Within HSE06 on r2SCAN+rVV10 geometries, non-polar orthorhombic (Pbcn) HfO2 with Sr on 3.12% of the cation sites and Mo on 3.12% of the cation sites (stress-free, one quasi-random Hf30SrMoO64 cell) (remark: not checked against measurements) is found to have a calculated band gap (counting any defect levels) of 3.6 eV. Within HSE06 on r2SCAN+rVV10 geometries, perovskite BaZrO₃ with 2 La substituting for Ba and 1 Ba vacancy per 8 formula units (lowest arrangement found, stress-free, space group Pm) (remark: not checked against measurements) is found to have a calculated band gap of 5.1 eV. Within HSE06 on r2SCAN+rVV10 geometries, zinc blende BeO with Zn on 50% of the cation sites (stress-free, one quasi-random Be24Zn24O48 cell) (remark: this method missed its lab check) is found to have a calculated band gap (counting any defect levels) of 4.3 eV. Within DFT (PBEsol), layered hexagonal AlN co-doped with 12.5 cat% Ga and 12.5 cat% Lu, held flat (stress-free, one quasi-random Al36Ga6Lu6N48 cell) (remark: the same calculation in HSE06 missed its lab check) is found to have a calculated band gap (counting any defect levels) of 2.4 eV. Within HSE06 on r2SCAN+rVV10 geometries, rock-salt MgO with 1 Ti and 2 Li on Mg sites in a 16-formula-unit supercell (lowest arrangement found, stress-free, space group I4/mmm) (remark: not checked against measurements) is found to have a calculated band gap of 4.9 eV. Within HSE06 on r2SCAN+rVV10 geometries, scandium-doped ZrO₂ in the polar Pca2_1 phase, Sc on 12.5% of cation sites with compensating V_O on 3.12% of O sites ((001) film at +2% biaxial strain, one quasi-random Zr28Sc4O62 cell, uniform polarization reversal through the tetragonal structure) (remark: the polar phase is strongly distorted; the tetragonal structure is distorted) is found to have a calculated band gap (at the transition state) of 5.4 eV. Within HSE06 on r2SCAN+rVV10 geometries, O-doped wurtzite AlN with O on 6.25% of anion sites and charge-compensating vacancies on 2.08% of cation sites ((0001) film at +1% biaxial strain, Al47N45O3 cell, lowest unconstrained path found for polarization reversal in 48 formula units) is found to have a calculated band gap (at the transition state) of 4.8 eV. layered hexagonal GaN co-doped with 12.5 cat% Zn and 12.5 cat% Ge, held flat (stress-free, one quasi-random Ga36Zn6Ge6N48 cell) was studied in r2SCAN meta-GGA (remark: the same calculation in HSE06 missed its lab check), where its calculated band gap (counting any defect levels) equals 1.1 eV. Mg-doped t-HfO₂ (P42/nmc) with 3.12% cation substitution, 1.56% charge-compensating and 3.12% uncompensated O vacancies per O site (stress-free, one quasi-random Hf31MgO61 cell) was studied in HSE06 hybrid DFT (remark: not checked against measurements; the tetragonal cell is distorted, and is tetragonal only on average), where its calculated band gap (counting any defect levels) equals 2.3 eV. strontium-doped Hf₀.₅Zr₀.₅O₂ in the polar Pca2_1 phase, Sr on 6.25% of cation sites with compensating V_O on 3.12% of O sites (clamped to the polar phase's (001) plane at +2% biaxial strain, in its own lowest orientation, one quasi-random Hf15Zr15Sr2O62 cell) was studied in DFT (PBEsol) (remark: not checked against measurements), where its calculated band gap (counting any defect levels) equals 3.6 eV. Within r2SCAN meta-GGA, Ca-doped layered hexagonal ZnS (33.3% of cation sites, layers held flat) (stress-free, one quasi-random Zn32Ca16S48 cell) (remark: the same calculation in HSE06 missed its lab check) is found to have a calculated band gap (counting any defect levels) of 2.4 eV. Within HSE06 on r2SCAN+rVV10 geometries, a heterobilayer of HfSSe over SnS₂, stacked AbC BaC, with atomic planes Se, Hf, S from the bottom up in the upper layer (sites lettered from the bottom, anions in capitals, strained to a common lattice) (remark: not checked against measurements) is found to have a calculated band gap of 1.3 eV.